Computed values

r2SCAN meta-GGA predicts that CoAl5 (Pmma) has a states at the Fermi level of 0.28 per eV per atom.